Q: What does LAK on r2SCAN geometries give for an O atom (bonded to 1 In and 2 Ga; 3.39 Å from the defect) at an O vacancy (charge 0; the missing O was bonded to 1 In, 1 Ga and 2 Zn; nearest metals Ga at 1.7 Å, Zn at 1.7 Å, In at 2.6 Å, Zn at 2.8 Å and Ga at 3.7 Å) in amorphous InGaZnO4 quenched at 3 K/ps (remark: such values missed their lab check; a learned potential made the glass)?
A: The quadrupole coupling C_Q of ¹⁷O is 4.90 MHz.